At the r2SCAN+rVV10 level, the reaction In* + 3 F* + 2 H2O(g) → In vacancy + InF(OH)2(g) + 2 HF(g) at a top In atom (originally bonded to 6 F) on (01-12) surface of InF3 (1.17 nm² cell) (remark: this method missed its lab check on which materials etch) shows an overall reaction energy per atom removed of 5.59 eV.
At the HSE06-D3(BJ)//r2SCAN+rVV10 level, the reaction Co* + 2 Cl* + 2 NMe3(g) → CoCl2(NMe3)2(g) at the added Co atom (originally bonded to 4 Cl) on CoCl2(10-14) with one added CoCl2 unit (1.49 nm² cell) (remark: not checked against measurements) shows an overall reaction energy per atom removed of -1.19 eV.
At the HSE06-D3(BJ)//r2SCAN+rVV10 level, the reaction Mn* + 2 Cl* + 2 NMe3(g) → Mn vacancy + MnCl2(NMe3)2(g) at a top Mn atom (originally bonded to 5 Cl) on MnCl2(10-14) (1.58 nm² cell) (remark: not checked against measurements) shows an overall reaction energy per atom removed of 0.76 eV.
According to RPBE//r2SCAN+rVV10, the reaction Zr* + 4 F* + 4 CH3OH(g) → Zr vacancy + Zr(OCH3)4(g) + 4 HF(g) at a top Zr atom (originally bonded to 6 F) on β-ZrF4(-111) (1.80 nm² cell) (remark: r2SCAN+rVV10 missed its lab check on which materials etch) has an overall reaction energy per atom removed of 2.65 eV.
At the RPBE//r2SCAN+rVV10 level, the reaction Ti* + 4 F* + 4 HNMe2(g) → Ti vacancy + Ti(NMe2)4(g) + 4 HF(g) at a top Ti atom (originally bonded to 4 O and 2 F) on fluorinated anatase TiO2(101), with 10.3 F per nm² (1.16 nm² cell) (remark: r2SCAN+rVV10 missed its lab check on which materials etch) shows an overall reaction energy per atom removed of 5.82 eV.
At the RPBE//r2SCAN+rVV10 level, the reaction La* + 3 HCl(g) + TMEDA(g) → La vacancy holding 3 H + LaCl3(TMEDA)(g) (TMEDA = tetramethylethylenediamine) at a top La atom (originally bonded to 6 O) on bare hexagonal La2O3(0001) (1.20 nm² cell) (remark: not checked against measurements) shows an overall reaction energy per atom removed of -3.03 eV.
According to rev-vdW-DF2//r2SCAN+rVV10, the reaction Cr* + 3 F* + 3 HCl(g) → Cr vacancy + CrCl3(g) + 3 HF(g) at a top Cr atom (originally bonded to 5 F) on CrF3(01-12) at its fivefold site (1.27 nm² cell) (remark: r2SCAN+rVV10 missed its lab check on which materials etch; includes a rearrangement of the surface; its electronic state is in doubt) has an overall reaction energy per atom removed of 4.54 eV.
At the HSE06-D3(BJ)//r2SCAN+rVV10 level, the reaction Sn* + 4 F* + 2 NH3(g) → Sn vacancy + SnF2(NH2)2(g) + 2 HF(g) at a top Sn atom (originally bonded to 5 O and 1 F) on rutile SnO2(110) fluorinated to a coverage of 9.3 F atoms/nm² (1.29 nm² cell) (remark: r2SCAN+rVV10 missed its lab check on which materials etch; sensitive to the slab's thickness) shows an overall reaction energy per atom removed of 6.35 eV.
According to ωB97M-V//r2SCAN+rVV10, the reaction Ca* + 2 F* + 2 SiH4(g) → Ca vacancy + CaH2(g) + 2 SiH3F(g) at a top Ca atom (originally bonded to 7 F) on (111) surface of CaF2 (1.52 nm² cell) (remark: r2SCAN+rVV10 missed its lab check on which materials etch) has an overall reaction energy per atom removed of 8.78 eV.
At the rev-vdW-DF2//r2SCAN+rVV10 level, the reaction Ga* + 3 HCl(g) + 2 NMe3(g) → Ga vacancy holding 3 H + GaCl3(NMe3)2(g) at a top Ga atom (originally bonded to 3 O) on clean (010) facet of β-Ga2O3 (1.37 nm² cell) (remark: not checked against measurements; the surface is metastable, as it has a lower form) shows an overall reaction energy per atom removed of -5.88 eV.
According to RPBE//r2SCAN+rVV10, the etch reaction FeCl2(s) + 2 CH4(g) → Fe(CH3)2(g) + 2 HCl(g) of periodic bulk crystal of FeCl2 in C2/m (remark: only r2SCAN+rVV10 has a lab check's verdict) has an overall reaction energy per atom removed of 4.75 eV.
At the rev-vdW-DF2//r2SCAN+rVV10 level, the reaction Hf* + 4 F* + 2 HNMe2(g) → Hf vacancy + HfF2(NMe2)2(g) + 2 HF(g) at a top Hf atom (originally bonded to 6 F; already out on the surface, 6.3 Å from its lattice site) on fluorinated monoclinic HfO2(-111), with 18.3 F per nm² (in a rebuilt form of the surface, 1.31 nm² cell) (remark: r2SCAN+rVV10 missed its lab check on which materials etch; the surface has many rebuilt forms, and lower ones may exist; the surface is metastable, as it has a lower form) shows an overall reaction energy per atom removed of 4.18 eV.
According to ωB97M-V//r2SCAN+rVV10, the reaction Cu* + Cl* + PEt3(g) → Cu vacancy + CuCl(PEt3)(g) at a top Cu atom (originally bonded to 3 Cl) on (110) surface of CuCl (1.60 nm² cell) (remark: not checked against measurements; the whole slab distorted, so it may not be the real surface) has an overall reaction energy per atom removed of 0.43 eV.
According to ωB97M-V//r2SCAN+rVV10, the reaction Sc* + 3 F* + THF(g) → Sc vacancy + ScF3(THF)(g) at a top Sc atom (originally bonded to 5 F) on ScF3(100) at its fivefold site (1.62 nm² cell) (remark: not checked against measurements; includes a rearrangement of the surface; the vacancy's form may be peculiar to r2SCAN+rVV10) has an overall reaction energy per atom removed of 3.94 eV.
At the rev-vdW-DF2//r2SCAN+rVV10 level, the reaction Zn* + 2 F* + TMEDA(g) → ZnF2(TMEDA)(g) (TMEDA = tetramethylethylenediamine) at the added Zn atom (originally bonded to 5 F) on ZnF2(110) with one added ZnF2 unit (1.65 nm² cell) (remark: not checked against measurements) shows an overall reaction energy per atom removed of 0.15 eV.
According to r2SCAN+rVV10, the reaction Fe* + 3 F* + 3 Hacac(g) → Fe vacancy + Fe(acac)3(g) + 3 HF(g) at a top Fe atom (originally bonded to 5 F) on FeF3(01-12) at its fivefold site (1.33 nm² cell) (remark: this method missed its lab check on which materials etch; another spin state is close in energy) has an overall reaction energy per atom removed of 3.62 eV.